Computed values

rev-vdW-DF2 gives Re-for-Zr substitution in a freestanding 1T-phase ZrS₂ monolayer a most stable charge state for EF at midgap of 0.00 e.
rev-vdW-DF2 predicts that free-standing 2H-WSe₂ monolayer with an adsorbed Fe atom has a most stable charge state for EF at midgap of 0.00 e.
rev-vdW-DF2 predicts that vanadium on Mo's site beside a vacancy of S in free-standing monolayer 2H-MoS2 has a most stable charge state for EF at midgap of -1 e.
rev-vdW-DF2 gives Cr on Se's site in free-standing monolayer 2H-MoSe2 a most stable charge state for EF at midgap of 0.00 e.
r2SCAN+rVV10 gives Sn on B's site beside Cl on N's site in free-standing monolayer h-BN a most stable charge state for EF at midgap of 0.00 e.
hybrid DFT (HSE06) predicts that a vanadium-for-molybdenum substitution paired with an adjacent hydrogen adatom in free-standing 2H-phase monolayer MoTe₂ has a most stable charge state for EF at midgap of 0.00 e, a highest accessible stable charge state q of 0.00 e and a lower limit of the stable charge-state range of -1 e.
hybrid DFT (HSE06) gives Si-for-Sn substitution in a freestanding 1T-phase SnS₂ monolayer (remark: a further charge may be stable) a most stable charge state for EF at midgap of 0.00 e, a highest accessible stable charge state q of 2 e and a lower limit of the stable charge-state range of 0.00 e.
rev-vdW-DF2 predicts that N on S's site in free-standing monolayer WS2 (2H) under 4% biaxial tension has a most stable charge state for EF at midgap of 0.00 e.
rev-vdW-DF2 predicts that B_In defect in a free-standing InSe monolayer has a most stable charge state for EF at midgap of 0.00 e.
hybrid DFT (HSE06) predicts that 1T-PtSe₂ (monolayer, free-standing), defect: Pt adatom has a most stable charge state for EF at midgap of 0.00 e, a highest accessible stable charge state q of 1 e and a lower limit of the stable charge-state range of -1 e.
hybrid DFT (HSE06) predicts that Cl_O defect in a free-standing BiOCl monolayer has a most stable charge state for EF at midgap of 1 e, a highest accessible stable charge state q of 1 e and a lower limit of the stable charge-state range of -1 e.
rev-vdW-DF2 predicts that an adatom of Se on the Se face on free-standing monolayer MoSSe (Janus 2H) has a most stable charge state for EF at midgap of 0.00 e.
r2SCAN+rVV10 predicts that the vanadium substitutional V_Zr in free-standing ML 1T-ZrSe₂ has a most stable charge state for EF at midgap of -1 e.